Computed values

Ba4SrB3N6 (Im-3m, cubic)
functional: DFT-HSE06
mean density of states in a window of roughly ±0.4 eV centred on E_F: 0.397 states/eV per atom

LaNi4Ga6 (P-6m2)
functional: DFT-PBEsol
volume: 14.8 Å³/atom

Ti2Mn2Rh2GaAl (P-4m2, tetragonal), neutral Ga vacancy, periodic cell with 32 atoms
functional: PBEsol+DMFT
highest long-lived on-site d-electron moment in the paramagnetic (PM) phase: 2.838 μ_B
max. d-shell μ_inst: 3.152 μ_B

RhCo (I41/amd), (100) surface, 5.4 Å film
functional: PBEsol+DMFT
calculated band gap E_g: 0.00 eV